DFT results

Within r2SCAN+rVV10, AgCo₂Se₄ (C2/m, monoclinic) is found to have a ⟨γ⟩_Wulff of 0.78 J/m², a dominant facet family's share of the equilibrium crystal shape (ECS) area of 24 %, a flatness of the equilibrium crystal shape of 1.11, a particle elongation (Gibbs–Wulff construction) of 1.08, a Wadell sphericity of the Wulff polyhedron of 0.92 and an energy of formation of a 5 nm nanocrystal of -0.160 eV per atom. Na₃V(SO₄)₃ (R3̄, rhombohedral) was studied in r²SCAN, where its ⟨γ⟩_Wulff equals 0.37 J/m², its dominant facet family's share of the equilibrium crystal shape (ECS) area equals 67 %, its flatness of the equilibrium crystal shape equals 1, its particle elongation (Gibbs–Wulff construction) equals 2.04 and its energy of formation of a 5 nm nanocrystal equals -1.870 eV per atom. ZnSi₅P (P3̄m1, trigonal) was studied in r2SCAN+rVV10, where its ⟨γ⟩_Wulff equals 0.71 J/m², its dominant facet family's share of the equilibrium crystal shape (ECS) area equals 68 %, its flatness of the equilibrium crystal shape equals 3.82, its particle elongation (Gibbs–Wulff construction) equals 1, its Wadell sphericity of the Wulff polyhedron equals 0.68 and its energy of formation of a 5 nm nanocrystal equals 0.082 eV per atom. Within r2SCAN+rVV10, TlNb8P4Se8 (P-6m2) is found to have a ⟨γ⟩_Wulff of 0.43 J/m², a dominant facet family's share of the equilibrium crystal shape (ECS) area of 73 %, a flatness of the equilibrium crystal shape of 6.07, a particle elongation (Gibbs–Wulff construction) of 1, a Wadell sphericity of the Wulff polyhedron of 0.58 and an energy of formation of a 5 nm nanocrystal of -0.889 eV per atom. BaCa₃La₆Sc₄Mg₆Ge₁₀H₆ (P4mm, tetragonal) was studied in r²SCAN, where its ⟨γ⟩_Wulff equals 0.64 J/m², its dominant facet family's share of the equilibrium crystal shape (ECS) area equals 63 %, its flatness of the equilibrium crystal shape equals 3.26, its particle elongation (Gibbs–Wulff construction) equals 1, its Wadell sphericity of the Wulff polyhedron equals 0.72 and its energy of formation of a 5 nm nanocrystal equals -0.609 eV per atom. Within r²SCAN, Hf₂Hg (I4/mmm, tetragonal) is found to have a ⟨γ⟩_Wulff of 1.73 J/m², a dominant facet family's share of the equilibrium crystal shape (ECS) area of 34 %, a flatness of the equilibrium crystal shape of 1.15, a particle elongation (Gibbs–Wulff construction) of 1, a Wadell sphericity of the Wulff polyhedron of 0.96 and an energy of formation of a 5 nm nanocrystal of 0.123 eV per atom. La₂ThO₃Te₂ (P4/nmm, tetragonal) was studied in r²SCAN, where its ⟨γ⟩_Wulff equals 0.20 J/m², its dominant facet family's share of the equilibrium crystal shape (ECS) area equals 85 %, its flatness of the equilibrium crystal shape equals 10.73, its particle elongation (Gibbs–Wulff construction) equals 1 and its Wadell sphericity of the Wulff polyhedron equals 0.43. Li₅Ga₂C₁₂ (P3̄m1, trigonal) was studied in r2SCAN+rVV10, where its ⟨γ⟩_Wulff equals 0.50 J/m², its dominant facet family's share of the equilibrium crystal shape (ECS) area equals 84 %, its flatness of the equilibrium crystal shape equals 9.76, its particle elongation (Gibbs–Wulff construction) equals 1 and its Wadell sphericity of the Wulff polyhedron equals 0.44. Within r2SCAN+rVV10, PtGeS (P2₁3, cubic) is found to have a ⟨γ⟩_Wulff of 1.56 J/m², a dominant facet family's share of the equilibrium crystal shape (ECS) area of 49 %, a flatness of the equilibrium crystal shape of 1, a particle elongation (Gibbs–Wulff construction) of 1 and an energy of formation of a 5 nm nanocrystal of -0.459 eV per atom. Within r2SCAN+rVV10, CsLiSn₂ (Fd3̄m, cubic) is found to have a ⟨γ⟩_Wulff of 0.36 J/m², a flatness of the equilibrium crystal shape of 1, a particle elongation (Gibbs–Wulff construction) of 1, a Wadell sphericity of the Wulff polyhedron of 0.93 and an energy of formation of a 5 nm nanocrystal of -0.263 eV per atom. Within r²SCAN, Zr₄N₅ (I4/m, tetragonal) is found to have a ⟨γ⟩_Wulff of 1.29 J/m², a dominant facet family's share of the equilibrium crystal shape (ECS) area of 56 %, a flatness of the equilibrium crystal shape of 1, a particle elongation (Gibbs–Wulff construction) of 1.02, a Wadell sphericity of the Wulff polyhedron of 0.86 and an energy of formation of a 5 nm nanocrystal of -1.645 eV per atom. Within r²SCAN, Ti₄Ta₂Sn₃C₄ (P6̄m2, hexagonal) is found to have a ⟨γ⟩_Wulff of 1.00 J/m², a dominant facet family's share of the equilibrium crystal shape (ECS) area of 58 %, a flatness of the equilibrium crystal shape of 2.55, a particle elongation (Gibbs–Wulff construction) of 1, a Wadell sphericity of the Wulff polyhedron of 0.75 and an energy of formation of a 5 nm nanocrystal of -0.588 eV per atom. Within r²SCAN, Mn₂Fe₂BAs₂ (I4/m, tetragonal) is found to have a ⟨γ⟩_Wulff of 0.89 J/m², a dominant facet family's share of the equilibrium crystal shape (ECS) area of 67 %, a flatness of the equilibrium crystal shape of 1, a particle elongation (Gibbs–Wulff construction) of 1.53, a Wadell sphericity of the Wulff polyhedron of 0.84 and an energy of formation of a 5 nm nanocrystal of -0.121 eV per atom. zirconium dioxide (P2₁/m, monoclinic) was studied in r²SCAN, where its ⟨γ⟩_Wulff equals 0.63 J/m², its dominant facet family's share of the equilibrium crystal shape (ECS) area equals 62 %, its flatness of the equilibrium crystal shape equals 2.77, its particle elongation (Gibbs–Wulff construction) equals 1.77, its Wadell sphericity of the Wulff polyhedron equals 0.67 and its energy of formation of a 5 nm nanocrystal equals -3.586 eV per atom. In the lab, ZrO2 (monoclinic, P21/c) shows a mean surface energy of 3.4 J/m² (surface enthalpy, anhydrous surface, averaged over facets, calorimetry on nanoparticles). Within r²SCAN, Ti₅S₈ (C2/m, monoclinic) is found to have a ⟨γ⟩_Wulff of 0.46 J/m², a dominant facet family's share of the equilibrium crystal shape (ECS) area of 70 %, a flatness of the equilibrium crystal shape of 1.11, a particle elongation (Gibbs–Wulff construction) of 1.29, a Wadell sphericity of the Wulff polyhedron of 0.83 and an energy of formation of a 5 nm nanocrystal of -1.531 eV per atom. Within r²SCAN, KBa2LaPd4 (P21/m) is found to have a ⟨γ⟩_Wulff of 0.36 J/m², a dominant facet family's share of the equilibrium crystal shape (ECS) area of 53 %, a flatness of the equilibrium crystal shape of 2.31, a particle elongation (Gibbs–Wulff construction) of 1, a Wadell sphericity of the Wulff polyhedron of 0.78 and an energy of formation of a 5 nm nanocrystal of -0.400 eV per atom. Ta₃CdP₂S₂ (P6̄m2, hexagonal) was studied in r²SCAN, where its ⟨γ⟩_Wulff equals 0.57 J/m², its dominant facet family's share of the equilibrium crystal shape (ECS) area equals 75 %, its flatness of the equilibrium crystal shape equals 5.86, its particle elongation (Gibbs–Wulff construction) equals 1, its Wadell sphericity of the Wulff polyhedron equals 0.58 and its energy of formation of a 5 nm nanocrystal equals -0.843 eV per atom. Ba₆Sc₂HfNbO₁₂Br₂ (P4mm, tetragonal) (face: (2 1 0)) was studied in r2SCAN+rVV10, where its ⟨γ⟩_Wulff equals 0.43 J/m², its dominant facet family's share of the equilibrium crystal shape (ECS) area equals 73 % and its particle elongation (Gibbs–Wulff construction) equals 1. Within r2SCAN+rVV10, Sr₂CuSiI (P6₃/mmc, hexagonal) is found to have a ⟨γ⟩_Wulff of 0.69 J/m², a dominant facet family's share of the equilibrium crystal shape (ECS) area of 29 %, a flatness of the equilibrium crystal shape of 1.45, a particle elongation (Gibbs–Wulff construction) of 1, a Wadell sphericity of the Wulff polyhedron of 0.93 and an energy of formation of a 5 nm nanocrystal of -0.808 eV per atom. Sc₅Zr₁₁HgB₃₀Bi (P3m1, trigonal) was studied in r²SCAN, where its ⟨γ⟩_Wulff equals 0.81 J/m², its dominant facet family's share of the equilibrium crystal shape (ECS) area equals 82 %, its flatness of the equilibrium crystal shape equals 9.02 and its particle elongation (Gibbs–Wulff construction) equals 1. Sr₂MnTiO₆ (Fm3̄m, cubic) was studied in r2SCAN+rVV10, where its ⟨γ⟩_Wulff equals 1.61 J/m², its flatness of the equilibrium crystal shape equals 1, its particle elongation (Gibbs–Wulff construction) equals 1, its Wadell sphericity of the Wulff polyhedron equals 0.98 and its energy of formation of a 5 nm nanocrystal equals -2.989 eV per atom. Within r²SCAN, Ba₂AlB₄O₉Cl (P4₂nm, tetragonal) is found to have a ⟨γ⟩_Wulff of 0.89 J/m² and a dominant facet family's share of the equilibrium crystal shape (ECS) area of 46 %. Within r2SCAN+rVV10, CsY₃Bi₂Se₂ (R3̄m, rhombohedral) is found to have a ⟨γ⟩_Wulff of 0.53 J/m², a dominant facet family's share of the equilibrium crystal shape (ECS) area of 64 %, a flatness of the equilibrium crystal shape of 1.28, a particle elongation (Gibbs–Wulff construction) of 1, a Wadell sphericity of the Wulff polyhedron of 0.85 and an energy of formation of a 5 nm nanocrystal of -1.425 eV per atom. Within r²SCAN, EuUS2 (R-3m) is found to have a ⟨γ⟩_Wulff of 0.62 J/m², a dominant facet family's share of the equilibrium crystal shape (ECS) area of 100 %, a flatness of the equilibrium crystal shape of 1, a particle elongation (Gibbs–Wulff construction) of 1.04, a Wadell sphericity of the Wulff polyhedron of 0.81 and an energy of formation of a 5 nm nanocrystal of -1.919 eV per atom.